DFT results

CdCaF4 in #65
functional: DFT-PBEsol
compression modulus: 77 GPa

MgZnO2 in #166
functional: WC
compression modulus: 167 GPa

AgPtCu in #156
functional: EAM (force field)
compression modulus: 147 GPa

Cd5HgTe6 in #156
functional: DFT-PBEsol
compression modulus: 41 GPa